gas-phase reaction S(OEt)2 → S(OH)(OEt) + C2H4 by ωB97M-V (remark: not checked against measurements) → activation enthalpy at 298 K (one step) 245.3 kJ/mol, Gibbs energy of activation at 298 K and 1 bar (one step) 243 kJ/mol, Gibbs energy of activation at 500 K and 1 bar (one step) 241 kJ/mol, Gibbs energy of activation at 700 K and 1 bar (one step) 238 kJ/mol, activation entropy at 298 K and 1 bar (one step) 9 J/(mol K)